compound; case; method; Bader charge of the Al atom [e]; total net charge on the ligands (Bader) [e]; outward movement of the Al atom [Å]; shortest Al–surface bond length [Å]; residual coordination number of the Al atom to the surface
six-coordinate site of α-AlF₃(011̄2); top Al atom (originally bonded to 6 F) carrying 1 CF3COO (the surface has 1 F fewer), 1.92 nm² surface cell; r2SCAN+rVV10; 2.66; -0.85; -0.12; 1.79; 5